First-principles data

Compound, Symmetry, Theory, Result
NpAc2Cs3Se6, C2/m, r²SCAN+rVV10, average partial charge on cesium by Bader partitioning 0.78 e; average partial charge on actinium by Bader partitioning 2.00 e; average partial charge on neptunium by Bader partitioning 1.82 e; average partial charge on selenium by Bader partitioning -1.36 e
PdNiV2, P4/mmm, r²SCAN, average partial charge on vanadium by Bader partitioning 0.89 e; average partial charge on nickel by Bader partitioning -0.88 e; average partial charge on palladium by Bader partitioning -0.90 e
Cu3Ca2O5, Immm, r²SCAN+U, average partial charge on calcium by Bader partitioning 1.58 e; average partial charge on copper by Bader partitioning 1.09 e; average partial charge on oxygen by Bader partitioning -1.29 e
C19H13CoNO5, C2/c, r²SCAN+rVV10, average partial charge on nitrogen by Bader partitioning -0.76 e; average partial charge on hydrogen by Bader partitioning 0.08 e; average partial charge on cobalt by Bader partitioning 1.48 e; average partial charge on carbon by Bader partitioning 0.21 e; average partial charge on oxygen by Bader partitioning -1.15 e
Ir2DySi2, I4/mmm, r²SCAN, average partial charge on dysprosium by Bader partitioning 1.70 e; average partial charge on iridium by Bader partitioning -1.63 e; average partial charge on silicon by Bader partitioning 0.78 e
Ga2Sn, I4/mmm, r²SCAN, average partial charge on gallium by Bader partitioning -0.02 e; average partial charge on tin by Bader partitioning 0.04 e
C9H14GdN3O10, P-1, r²SCAN+rVV10, average partial charge on nitrogen by Bader partitioning -1.32 e; average partial charge on hydrogen by Bader partitioning 0.32 e; average partial charge on gadolinium by Bader partitioning 2.28 e; average partial charge on carbon by Bader partitioning 1.10 e; average partial charge on oxygen by Bader partitioning -1.27 e
Rh5Co, P2/m, r²SCAN, average partial charge on cobalt by Bader partitioning 0.46 e; average partial charge on rhodium by Bader partitioning -0.09 e